formula & case & method & remark & result \\
\hline
the reaction CH3CH2CH2CH* → CH3CH2CH2C* + H* on Al-terminated Al3Ti(110) & - & r2SCAN+rVV10//rev-vdW-DF2 & not checked against measurements & Δ$_r$E for separately adsorbed species 0.24 eV \\
amorphous Si2N2O & reaction Si-O + HCl → Si-Cl + H-O of one molecule with one Si-O bond, at one 1.63 Å bond picked for a low transition state, with the attacked Si bonded to 3 O and 1 N, and the leaving O to 2 Si at an angle of 122° to the bond & PBE0-D3(BJ) on r2SCAN+rVV10 geometries & the same calculation in r2SCAN+rVV10 missed its lab check on reaction energies; a learned potential made the glass; the attacked bond doesn't fully break & overall reaction energy from the free gas molecule and guest-free glass to the product (negative if downhill) -0.07 eV \\
fluorinated α-Al$_2$O$_3$(0001), θ(F) = 15.3 nm⁻² & ligand transfer F* + BCl3 → Cl* + BFCl2, which hands Cl to a top Al atom (originally bonded to 3 O and 3 F), surface unit cell of 1.37 nm² & r2SCAN+rVV10 & not checked against measurements; a surface atom is also pulled from its site & energy of the adsorbed products relative to the separated reactants, before desorption 1.79 eV \\
bond scission of adsorbed COOH that gives CO* and OH* on the Si-terminated (111) surface of NiSi$_2$ & - & r2SCAN+rVV10//rev-vdW-DF2 & not checked against measurements & Δ$_r$E for separately adsorbed species -0.43 eV \\
adsorbed HI + adsorbed Cl → adsorbed HCl + adsorbed I over Mo(110) & - & rev-vdW-DF2 & not checked against measurements & Δ$_r$E for separately adsorbed species 0.04 eV \\
the reaction AlH2(acac)* → AlH2* + acac* on Ir(111) & acac: acetylacetonate & rev-vdW-DF2 & this method puts whole depositions too far uphill; a bond is so stretched that an adsorbate may be little more than its pieces & Δ$_r$E for separately adsorbed species 1.45 eV \\
Rh(C$_2$H$_5$)F$_5$* dissociation to Rh(C$_2$H$_4$)F$_5$* + H* at the (111) surface of rhodium & - & RPBE//rev-vdW-DF2 & this method puts whole depositions too far uphill & Δ$_r$E for separately adsorbed species -0.18 eV \\
the reaction NH3* + O* → NH2* + OH* on W(110) & - & rev-vdW-DF2 & not checked against measurements & Δ$_r$E for separately adsorbed species 0.41 eV \\